## wurtzite GaN (P63mc), substitutional manganese on the gallium site, charge +2, spin 1, about C3v symmetry, nucleus: N with 1 Mn at 1.81 Å and 3 Ga at 2.04 Å, 1.81 Å from the atom with the most spin, mean of 4 alike
DFT-HSE06 results
isotropic part of the nitrogen-14 hyperfine tensor: -3.33 MHz
dipolar hyperfine coupling T of ¹⁴N (A∥ = A_iso + 2T): -2.53 MHz
¹⁴N nuclear quadrupole coupling constant: 1.32 MHz
η_EFG: 0.07
∫(ρ↑ − ρ↓) dV over the atom's Voronoi cell: -0.076 electrons
spin-up minus spin-down s occupation in the atom's PAW sphere: -0.004 electrons

## β-Si3N4 (P63/m), carbon-vacancy pair (C(N)–V(N)), charge -1, spin 1/2, on the N site with 3 Si at a mean 1.73 Å and the N site with 3 Si at a mean 1.74 Å, about Cs symmetry, nucleus: N with 3 Si at 1.73 to 1.74 Å, 4.16 Å from the atom with the most spin, mean of 2 alike
DFT-HSE06 results
isotropic part of the nitrogen-14 hyperfine tensor: 2.19 MHz
dipolar hyperfine coupling T of ¹⁴N (A∥ = A_iso + 2T): 0.20 MHz
¹⁴N nuclear quadrupole coupling constant: -2.35 MHz
η_EFG: 0.15
∫(ρ↑ − ρ↓) dV over the atom's Voronoi cell: 0.004 electrons
spin-up minus spin-down s occupation in the atom's PAW sphere: 0.001 electrons

## Si2N2O (Cmc21), Fe on Si's site, charge +1, spin 3/2, about C1 symmetry, nucleus: N with 2 Si at 1.74 to 1.76 Å and 1 Fe at 1.80 Å, 1.8 Å from the atom with the most spin
DFT-HSE06 results
remark: the ground state is unsure
isotropic part of the nitrogen-14 hyperfine tensor: -1.03 MHz
dipolar hyperfine coupling T of ¹⁴N (A∥ = A_iso + 2T): 3.08 MHz
∫(ρ↑ − ρ↓) dV over the atom's Voronoi cell: 0.041 electrons
spin-up minus spin-down s occupation in the atom's PAW sphere: -0.002 electrons
local p-channel spin population (PAW-sphere projection): 0.012 electrons

## wurtzite AlN, oxygen-vacancy pair (O(N)–V(N)), charge -1, spin 1/2, about Cs symmetry, nucleus: N with 4 Al at 1.86 to 1.91 Å, 3.46 Å from the atom with the most spin, mean of 2 alike
r2SCAN on HSE06 geometries results
remark: in a test radical the isotropic part was over 25% off the all-electron value
isotropic part of the nitrogen-14 hyperfine tensor: 25.2 MHz
dipolar hyperfine coupling T of ¹⁴N (A∥ = A_iso + 2T): 2.52 MHz